Task: estimate the PW91 result for Fe_Rh in B2 RhAl (1 in every 16 substituted).
Answer: density of states within about 0.4 eV of the Fermi level 0.263 states/eV per atom

Q: What does rev-vdW-DF2 give for Sb_Sn (next to 1 S and 5 Se) in monoclinic TiSn2SSe5 (space group Cm) (1 in every 6 substituted)?
A: The density of states within about 0.4 eV of the Fermi level is 0.316 states/eV per atom.